Computed values

At the HSE06 ΔSCF on r2SCAN+rVV10 geometries level, a surface Si atom (bonded to 3 Si, and to Al of the adsorbate; 0.1 Å below the adsorbate-free surface's top heavy atom; one of 2 alike) beside reacted AlHMe2 (split into CH4Al (on Si) and CH3 (on Si)) on bare Si(100), with buckled dimers (p(2×2)) (coverage 0.85 per nm²) (remark: its lab check passed, but had no case like this; other products may be lower) shows a Si 2p3/2 BE (vs. E_vac of the adsorbate-free surface, one-point calibration to experiment) of 104.08 eV and a ΔE_B(Si 2p3/2) relative to the substrate line of -0.22 eV.